Calculated properties

## NdOsGeSi2 in I4mm, (100) slab
r2SCAN meta-GGA results
surface energy: 1.41 J/m²

## Ti3Ta3Ru8Sn2 in Pm-3m, (210) slab
r²SCAN+rVV10 results
surface energy: 2.49 J/m²